1. ZrAl [Cmcm], vacancies created by randomly removing Al atoms, c = 6.2/100 per lattice site, or 12% relative to Al sites only: DFT (PBEsol) rms displacement u_rms of atoms from their lattice sites 0.20 Å, largest principal strain against the perfect crystal at equal volume (in any cell, uncertain by up to 2 points) 1.6 %
2. amorphous In-Zn oxide (In:Zn = 5:1), O atom (bonded to 2 In and 2 Zn at 1.98 to 2.18 Å), defect-free, quenched sample 1: LAK on r2SCAN geometries (remark: such values missed their lab check; a learned potential made the glass; the sign means little, as η is near 1) oxygen-17 quadrupolar coupling C_Q 1.98 MHz
3. thermal atomic layer deposition of TiSi on the silicon-terminated TiSi(210) surface (lattice parameters b < c < a) using TiBr4 followed by SiH2Cl2, doses: 10 Pa for 2 s then 100 Pa for 10 s, with 5 s purges: a mean-field microkinetic model on rev-vdW-DF2 (worse than guessing on published processes) (remark: this model missed its lab check; no growth of TiSi; that may be false, as this functional puts deposition too far uphill) net growth per cycle (GPC) of Si at 400 °C 0.0070 atoms/nm², net growth per cycle (GPC) of Ti at 400 °C 0.00 atoms/nm²
4. Ca:ZrO2 in the antipolar Pbca phase, 3.12 cation% Ca, with compensating V_O on 1.56% of O sites, on a (111) polar-phase template at +1% epitaxial strain, in its own energetically favored orientation, one Zr31CaO63 quasirandom configuration: r2SCAN+rVV10 (remark: not checked against measurements) minimum pseudocubic lattice parameter 5.071 Å, intermediate pseudocubic lattice constant 5.122 Å, max(apc, bpc, cpc) 5.293 Å
5. CaNiN [P4_2/mmc], (100) single crystal, transport along [010], fully diffuse surface scattering (p = 0): r2SCAN + a Boltzmann size-effect model (remark: not checked against measurements; its bulk resistivity comes from a calculation that missed its lab check) electrical resistivity at T = 295 K for a square cross-section interconnect line with 5 nm width 6.80 μΩ-cm, electrical resistivity at T = 295 K for a square cross-section interconnect line with 10 nm width 4.78 μΩ-cm, electrical resistivity at T = 295 K for a square cross-section interconnect line with 20 nm width 3.73 μΩ-cm
6. monoclinic HfO2 [P21/c], interstitial Ta, charge +1: DFT (r2SCAN) ⟨q_Bader⟩ over 2 O atoms at 2.1 Å from the defect centre -1.33 e, ⟨q_Bader⟩ over 3 O atoms at 2.2 Å from the defect centre -1.33 e, Q_O (Bader, single atom at r = 2.3 Å from the defect centre) -1.32 e, Q_O (Bader, single atom at r = 2.4 Å from the defect centre) -1.36 e, Q_Hf (Bader, single atom at r = 2.6 Å from the defect centre) 2.35 e, Q_Hf (Bader, single atom at r = 2.7 Å from the defect centre) 2.40 e
7. Be-alloyed rock-salt MgO containing 4 Be in place of Mg per 16 formula units, one quasi-random cell, (111) film clamped to the lattice of NbN, space group P1, pseudocubic axes a ≤ b ≤ c, single domain at 0 K and fixed strain: r2SCAN+rVV10 with PBEsol's Born charges and ε∞ (remark: this method missed its lab check; the rock-salt cell is probably only metastable; the rock-salt cell is far from its ideal form; for one orientation of the dopants; r2SCAN+rVV10 misses the rise in permittivity seen in real (Be,Mg)O films) minimum principal static relative permittivity 6.11, middle eigenvalue of ε_static 8.24, largest principal static dielectric constant 18.0
8. amorphous SiO2 with 4.1 OH per nm², band of the Si-O stretch of OH bonded to Si (mixed with the motion of the slab's own bonds; 3 modes per cell) at the reacting site before the step O-H* + Si(nPr)(OMe)3 → O-Si(nPr)(OMe)2* + MeOH, 1.5 nm² cell: DFT (PBEsol) (remark: not checked against measurements; one small patch, and a learned potential made the glass; less sure, as it couples to atoms that were held) IR intensity per cell with the field normal to the surface 98 km/mol
9. aqueous cleavage of the Sn-O bond of Sn(OH)3-OGa(OH)2(H2O) (a cluster model of an oxide of In, Ga, Zn or Sn, such as IGZO or ITO) by OH⁻, hydrolytic pathway, 1 M etchant, 3 added explicit waters: LC-ωPBE-D3(BJ)/SMD//B3LYP-D4 (remark: this method missed its lab check; the change with temperature is unreliable; the metal has fewer neighbors than in many solids, so may react far more easily than its film; the metal may hold too few waters; ωB97M-V's barriers on metals are below measured ones; forms with a further bridge, which can be much lower, were left out) decadic logarithm of the Eyring–Polanyi rate per bond in s⁻¹ at 80 °C with etchant at 1 mol dm⁻³ 5.9
10. pristine C54 TiSi2(001), Al atom (bonded to 2 C and Cl, and to Si and Ti of the surface) of intact adsorbed AlMe2Cl, areal coverage of 0.64 per square nanometer: r2SCAN on r2SCAN+rVV10 geometries (remark: the thin slab distorts; the surface is metastable, as it has a lower form; at best metastable, as a reacted form is lower) Bader effective charge of aluminum in the ground state 2.20 e, Bader charge on core-ionised Al, counting the hole's positive charge 1.48 e, change in adsorbate Bader electron population from the ground state to the core-hole state (overestimates electron transfer) 1.31
11. gaseous ZnEt(nBu), name: butyl(ethyl)zinc: PBE0-D3(BJ)//ωB97X-D3(BJ) (remark: not checked against measurements) adiabatic IP 7.80 eV
12. reaction chain-C6* → CCCCC* + C* on Si-terminated tetragonal MoSi2(112), chain-C6: a chain of bare carbon atoms: rev-vdW-DF2 (remark: this method missed its lab check; the surface itself rearranges; only an estimate, as no saddle converged) forward activation barrier from the adsorbed reactant 1.91 eV
13. Ti in place of one Al atom 2.3 Å below the Al-terminated θ-CuAl2(001) surface: rev-vdW-DF2 z(Ti) − z(top atoms of clean surface) -2.22 Å, off-site displacement of Ti 0.08 Å, shortest Ti–Cu distance 2.63 Å, shortest Ti–Al distance 2.76 Å, Bader charge of the titanium atom 1.04 e, maximum host-atom displacement Δr_max 0.23 Å
14. non-polar orthorhombic (Pbcn) ZrO2 with Sc on 12.5% of the cation sites and Nb on 12.5% of the cation sites, stress-free, one quasi-random Zr24Sc4Nb4O64 cell: DFT (PBEsol) (remark: not checked against measurements) minimum pseudocubic lattice parameter 4.936 Å, intermediate pseudocubic lattice constant 5.178 Å, max(apc, bpc, cpc) 5.677 Å
15. isolated W adatom on Au(111): r2SCAN+rVV10 nearest-neighbour distance to Au at the saddle point for the most facile hop 2.57 Å, vertical distance above the clean surface's outermost atom at the saddle of the minimum-barrier hop 1.81 Å, Bader charge at the transition state for the most favourable hop 0.70 e, adatom spin moment magnitude (Hirshfeld) at the lowest-barrier hopping saddle point 3.51 μ_B
16. beta-Ga2O3, Li_Ga–Li_Ga complex, lowest-energy configuration for each charge state: DD-r2SCAN (remark: not checked against measurements) (0/1−) level relative to the valence band maximum 2.61 eV, rate of change with pressure of ET − EV for the (0/-1) level -6 meV/GPa, pressure coefficient of the (0/-1) transition level relative to the conduction band, as depth below the CBM 51 meV/GPa
17. amorphous InGaZnO4 with 6.9 OH per nm², surface Zn atom (bonded to 4 O, and to F of the adsorbate; 1.3 Å below the adsorbate-free surface's top heavy atom) beside reacted F2 (split into F (on Ga and Zn) and F (on Ga)), coverage 0.86 per nm²: HSE06 ΔSCF on r2SCAN+rVV10 geometries (remark: its lab check passed, but had no case like this; one small patch, and a learned potential made the glass; the surface is metastable, as it has a lower form; its calibration, in a metal, may not carry over; other products may be lower) Zn 2p3/2 binding energy (referenced to the vacuum level of the adsorbate-free surface, calibrated to one measured line) 1026.33 eV
18. gaseous WBr6, name: tungsten hexabromide: PBE0-D3(BJ)//ωB97X-D3(BJ) (remark: not checked against measurements) vertical ionization potential 9.59 eV, adiabatic ionisation energy to the rearranged cation 8.83 eV, vertical electron affinity 3.95 eV, AEA 4.12 eV, anion VDE 4.15 eV
19. the gas-phase dissociative electron attachment e⁻ + ZnCl(OAc) → ZnCl + OAc⁻: r2SCAN-D4//ωB97X-D3(BJ) (remark: not checked against measurements) thermochemical threshold Eth(0 K) 1.15 eV
20. O-vacancy defect in a sandwich of Mo(110), amorphous Al2O3 and Mo(110), distance to the outermost electrode plane 8.9 Å, interface 1, in am-Al2O3, coordination 3 Al, sheet density 8.9×10¹³ cm⁻²: hybrid DFT (HSE06) (remark: one site in one model; unstable Bader basins) number of electrons donated to the metal gate by the defect, Bader partitioning -0.05
21. a single W adatom on W(110) with Ti in a quarter of its top layer: r2SCAN+rVV10 (remark: not checked against measurements; the added element's arrangement is assumed) ΔE_hop, easy direction 1.617 eV
22. thermally driven ALD of NiSi2 on (111)-oriented, Si-terminated NiSi2 with the pulse sequence Ni(MeNC(Me)NMe)2 → SiH4, doses: 10 Pa for 2 s then 100 Pa for 10 s, with 5 s purges, Me-amd: N,N'-dimethylacetamidinate: a mean-field microkinetic model on rev-vdW-DF2 (worse than guessing on published processes) (remark: this model missed its lab check; growth from the precursor alone may be false; the precursor already loosens a ligand as it lands; the model has no sink for the precursor's carbon, so any that stays limits growth; saturation is unsure, as dense layers rebuild the surface; no growth of NiSi2, with solid Si3N4 favoured; that may be false, as this functional puts deposition too far uphill; not yet steady) net growth per cycle (GPC) of Ni at 100 °C 0.0077 atoms/nm², net growth per cycle (GPC) of Si at 100 °C 0.00 atoms/nm²
23. amorphous Si2N2O with 1.7 NH2, 3.4 OH and 3.4 NH per nm², reaction Ru(tmm)(CO)3 → Ru(tmm)(CO)2* + CO (Ru(tmm)(CO)3 = tricarbonyl(trimethylenemethane)ruthenium), 1.18 nm² cell, gas at 10 Pa: transition-state theory on optB88-vdW//r2SCAN+rVV10 (remark: r2SCAN+rVV10 missed its lab check on sticking probabilities; its edge-sharing tetrahedra may be unusually reactive; one patch of a glass that a learned potential made; the slab has a lower form; with estimated vibrations) log10 of the net turnover frequency in s⁻¹ at 150 °C, neglecting competing reactions -9.5, log10 of the net turnover frequency in s⁻¹ at 250 °C, neglecting competing reactions -7.7, log10 of the net turnover frequency in s⁻¹ at 350 °C, neglecting competing reactions -6.4, log10 of the net turnover frequency in s⁻¹ at 450 °C, neglecting competing reactions -5.5
24. reaction Zr(N(CH3)2)2* + H* → Zr(N(CH3)2)* + HN(CH3)2* on Si-terminated ZrSi2(021) (axes c < a < b): rev-vdW-DF2 (remark: this method missed its lab check; the saddle is only one stage's, and another may be higher; DFT didn't follow the whole path) transition-state energy relative to the separately adsorbed reactants 1.11 eV
25. amorphous In-Ga-Zn-O (In:Ga:Zn = 3:1:2), O atom (neighbours Ga at 1.84 Å (which has 5 O), Zn at 1.93 Å (4 O), In at 2.12 Å (6 O); 2.38 Å from the defect) at interstitial H (charge 0; as H on metal; nearest metals Zn at 1.7 Å, Zn at 1.9 Å, In at 2.7 Å, Ga at 3.1 Å and In at 3.3 Å): LAK on r2SCAN geometries (remark: a learned potential made the glass; the structure isn't a minimum in HSE06; this form is never the stable one in HSE06) s-orbital spin population in the atom's PAW sphere 0.003 electrons, p-projected spin density integrated over the atomic PAW sphere 0.101 electrons
26. perovskite BaZrO3, (001) film at +1% biaxial strain, space group Fmmm, pseudocubic axes a ≤ b, single domain at 0 K and fixed strain: r2SCAN+rVV10 with PBEsol's Born charges and ε∞ (remark: not checked against measurements; its symmetry isn't settled) mean static relative permittivity 57.1, static out-of-plane permittivity 42.8, static k-value in the a direction 62.9, εb(0) 65.6, static k value in the c direction 42.8
27. bare Ru(0001), S atom (in C4H9S; bonded to C, and to 3 Ru of the surface) of reacted BuSH (split into C4H9S (on Ru) and H (on Ru)), coverage 0.99 per nm²: r2SCAN ΔSCF on r2SCAN+rVV10 geometries (remark: not checked against measurements; other products may be lower) core-level S 2p3/2 binding-energy shift (relative to S bonded to H and C in gaseous BuSH, after adding the adsorbate-free surface's work function) -1.24 eV, initial-state part of the S 2p3/2 shift (relative to S bonded to H and C in gaseous BuSH, after adding the adsorbate-free surface's work function) 2.47 eV, final-state (screening) part of the S 2p3/2 shift (relative to S bonded to H and C in gaseous BuSH, after adding the adsorbate-free surface's work function) -3.71 eV
28. amorphous Si3N4, surface groups: 4.3 NH2/nm² + 4.3 NH/nm², reaction N-H* + Hf(MeCp)2Me(OMe) → N-Hf(MeCp)2(OMe)* + CH4 (Hf(MeCp)2Me(OMe) = methoxo(methyl)bis(methylcyclopentadienyl)hafnium) at a full inhibitor layer of acetic acid (bound by AcOH + NH2* → C2H3O2* + NH3; 4.3 per nm²), cell footprint 1.16 nm²: r2SCAN+rVV10 (remark: not checked against measurements; a spectator ligand has slipped on or left its metal; its edge-sharing tetrahedra may be unusually reactive; one patch of a glass that a learned potential made; the slab has a lower form) apparent activation energy relative to the separated reactants 1.78 eV, barrier height measured from the adsorbed state 2.64 eV, ETS(inhibited) − ETS(uninhibited), each at its best site 1.76 eV, reaction energy to the adsorbed products, relative to the separated reactants 0.56 eV, reaction energy from the separated reactants to the separated products -0.32 eV
29. gaseous SiMe3(nPr), name: trimethyl(propyl)silane: ωB97M-V without VV10//ωB97X-D3(BJ) (remark: not checked against measurements) mean static electronic polarisability 15.3 Å³
30. VO2(H2O)4+ + H3PO4 = VO2(H3PO4)(H2O)3+ + H2O (aqueous), ligand, in any protonation state: phosphate: ωB97M-V/C-PCM//B3LYP-D4 with no outer waters (remark: not checked against measurements, and ωB97M-V/SMD's mean absolute error on binding constants is 8.1 log units) logarithmic equilibrium constant log K at 25 °C 1.5
31. amorphous In-Ga oxide (In:Ga = 1:1), O atom (bonded to 1 In and 2 Ga; 3.32 Å from the defect) at an O vacancy (charge 0; the missing O was bonded to 3 In and 1 Ga; nearest metals Ga at 1.8 Å, In at 1.8 Å, In at 2.2 Å, In at 2.5 Å and Ga at 3.3 Å): DFT (r2SCAN) (remark: such values missed their lab check; a learned potential made the glass) oxygen-17 quadrupolar coupling C_Q 5.18 MHz, quadrupolar asymmetry parameter ηQ 0.30
32. gas-phase EI fragmentation Ti(OH) + e⁻ → [OH]⁺ + Ti + 2e⁻: B2GP-PLYP-D3(BJ)//ωB97X-D3(BJ) (remark: not checked against measurements; a ground state's spin is unsure) thermochemical threshold Eth(0 K) 17.28 eV